| formula | symmetry | case | theory | remark | result |
|---|---|---|---|---|---|
| breakup of the free negative ion SiHBrI⁻ into SiHBr and I⁻ fragments | - | - | ωB97M-V//ωB97X-D3(BJ) | not checked against measurements | dissociation energy at 0 K 1.55 eV |
| fluorinated (10-10)-oriented wurtzite ZnO, fluorine areal density 11.9×10¹⁴ cm⁻² | - | reaction Zn(Me2amd)* + F* → Zn vacancy + ZnF(Me2amd)(g) (Me2amd = N,N'-dimethylacetamidinate) at a top Zn atom (originally bonded to 4 F and 1 O), surface area of 1.34 nm² per cell | HSE06-D3(BJ)//r2SCAN+rVV10 | not checked against measurements; the surface is metastable, as it has a lower form | etch product desorption energy 2.88 eV |
| chlorinated monoclinic HfO2(-111), with 9.2 Cl per nm² | - | reaction Hf* + 4 Cl* + THF(g) → Hf vacancy + HfCl4(THF)(g) at a top Hf atom (originally bonded to 4 O and 3 Cl), 1.31 nm² cell | HSE06-D3(BJ)//r2SCAN+rVV10 | not checked against measurements; includes the strain of a crowded layer; may include a rearrangement of the surface | net reaction energy per atom removed 0.97 eV |
| an α-In2Se3-type monolayer of Ga2Se3 | - | in a form that is polar, but stacked as AbBaC, on the polar form's lattice | DFT-PBEsol | not checked against measurements | total energy minus that of the polar structure 11.30 meV per 5-atom cell |
| α-beryllium monoxide | - | H(i) defect, global-minimum configuration found for each charge state | DD-r2SCAN | not checked against measurements | relaxation volume in charge state -1 with the Fermi level at the valence band maximum 6.6 Å^3; relaxation volume for q = -1, EF at the CBM -1.6 Å^3; formation energy shift per percent of tensile biaxial (001) strain, q = -1, at EF = EV -174 meV/%; formation energy strain slope, uniaxial tension ∥ [100], q = -1, EF − E_VBM = 0 -66 meV/% |
| C6H6/γ-TiAl(110) (Al-terminated) | - | in-plane cell area 1.37 nm² | RPBE//rev-vdW-DF2 | not checked against measurements; at best metastable in rev-vdW-DF2; a forced packing, past saturation | average adsorption energy per adsorbate at a coverage of 4.4 nm⁻² (negative if bound) 2.60 eV |
| InGaZnO4 in the amorphous phase | - | In atom (bonded to 5 O; 3.19 Å from the defect) at an O vacancy holding one H (charge +1; as H on metal; the missing O was bonded to 1 In, 1 Ga and 1 Zn; nearest metals Zn at 2.0 Å, Ga at 2.0 Å, In at 2.5 Å, Ga at 2.7 Å and Ga at 3.1 Å) | HSE06 on r2SCAN geometries | such values missed their lab check, which had only other elements; a learned potential made the glass | indium-115 quadrupolar coupling C_Q -232 MHz |
| gas-phase abstraction from RuF5 by atomic hydrogen to form RuF4 and HF | - | - | transition-state theory with Eckart tunneling on PBE0-D3(BJ)//ωB97X-D3(BJ) | not checked against measurements; overstated, as the saddle lies below the reactants | log10 of the high-pressure-limit rate constant (cm³ molecule⁻¹ s⁻¹) at 100 °C -8.7; log10 of the high-pressure-limit rate constant (cm³ molecule⁻¹ s⁻¹) at 200 °C -8.7; log10 of the high-pressure-limit rate constant (cm³ molecule⁻¹ s⁻¹) at 300 °C -8.8; log10 of the high-pressure-limit rate constant (cm³ molecule⁻¹ s⁻¹) at 400 °C -8.9 |
| Y3Ru | #62 | r2SCAN cell and atomic positions, with b > a > c | r2SCAN with spin–orbit coupling + Boltzmann transport with a constant mean free path | not checked against measurements | orbital contribution to the transverse MR ratio (3-axis avg., B·λ = 100 T·nm) 5.3 %; orbital contribution to the transverse MR ratio (3-axis avg., B·λ = 1000 T·nm) 110 %; relative resistivity change from orbital motion in a longitudinal magnetic field, averaged over three axes at Bℓ = 100 T nm 2.5 %; relative resistivity change from orbital motion in a longitudinal magnetic field, averaged over three axes at Bℓ = 1000 T nm 38 % |
| interstitial N2 molecule in 1:1:2 amorphous In-Ga-Zn oxide (ratio In:Ga:Zn) | - | site: beside a void, species at charge 0: N2 molecule, metal bonds: none for one N and In at 2.57 Å for the other, Fermi level: CBM, reference: N2 gas | HSE06 (relaxed in HSE06) | a learned potential made the glass; not checked against measurements; without dispersion; one site in one model | defect formation energy E^f[X^q] for q = 0 1.24 eV |
| reaction 2 Ru(acac)2(CO)2(g) + 8 H2(g) + 3 SiH4(g) → Ru2Si3(s) + 10 C2H4(g) + 4 CO(g) + 8 H2O(g) | - | acac: acetylacetonate | CCSD(T) with measured sublimation enthalpies and rev-vdW-DF2's formation energy of the solid | - | ΔH_298K for the reaction -0.81 eV |
| MeOH adsorbed on a free monolayer of h-BN | - | associative (non-dissociative) adsorption at 0.74 nm⁻² | ωB97M-V//r2SCAN+rVV10 | not checked against measurements | energy of adsorption, negative when adsorption is favorable -0.23 eV |
| the first transition state in the aqueous cleavage of the Si-O bond of Si(OSiH3)(OH)F-OSiH3 (a cluster model of SiO2) by HF | - | 3 further explicit waters, etchant at 1 mol/L, associative path; at this point: Si-F forms and 2 H transfers | B3LYP-D4/C-PCM | - | Si–O_LG distance (LG: leaving group) 1.624 angstrom; imaginary frequency magnitude 198 cm-1; incipient Si–F bond length 2.225 angstrom; angle between the incoming and leaving groups at the reaction center 82 ° |
| L12 TaRh3 | #221 | crystal structure from r2SCAN | HSE06 + Boltzmann transport with a constant mean free path | not checked against measurements | orbital contribution to the transverse MR ratio (3-axis avg., B·λ = 100 T·nm) 0.29 %; orbital contribution to the transverse MR ratio (3-axis avg., B·λ = 1000 T·nm) 22 %; relative resistivity change from orbital motion in a longitudinal magnetic field, averaged over three axes at Bℓ = 100 T nm 0.021 %; relative resistivity change from orbital motion in a longitudinal magnetic field, averaged over three axes at Bℓ = 1000 T nm 0.36 % |
| EtOH adsorbed on amorphous SiO2 with 4.1 OH per nm² | - | associative (non-dissociative) adsorption at 0.69 nm⁻² | ωB97M-V//r2SCAN+rVV10 | the same calculation in r2SCAN+rVV10 missed its lab check; one small patch, and a learned potential made the glass; the surface is metastable, as it has a lower form | energy of adsorption, negative when adsorption is favorable -0.96 eV |
| 2H-molybdenum(IV) sulfide | - | Cr(Mo) defect | DFT-HSE06 | - | dNN(Cr–S) at q = 0 2.32 angstrom; displacement of Cr from the lattice site in charge state 0 0.01 angstrom; dNN(Cr–S) at q = -1 2.30 angstrom; displacement of Cr from the lattice site in charge state -1 0.13 angstrom |